First-principles data

- K6MgCl8 [Fm-3m]: DD-RSH-CAM calculated Eg 9.0 eV
- GaAl2C [P-3m1]: DFT (r2SCAN) ħω_p,a 7.64 eV, b-axis plasma energy ħω_p 7.64 eV, c-axis plasma frequency 0.77 eV
- La5NdAl6O18 [P321]: DFT (r2SCAN) volume 11 Å³/atom
- La2SnTe7 [Cmmm]: phonons alone in PBEsol, at 300 K electronic mean free path ℓ at T = 300 K 5.3 nm